Calculated properties

Within PBEsol against the same mixture relaxed again, Ti5ZrN6 (C2/m) (compare: mixture) is found to have a PBEsol energy relative to the mixture of competing phases of 36 meV atom⁻¹.

Cu2MgO3 (Pmmn) (compare: mixture) was studied in PBEsol against the same mixture relaxed again, where its PBEsol energy relative to the mixture of competing phases equals 48 meV atom⁻¹.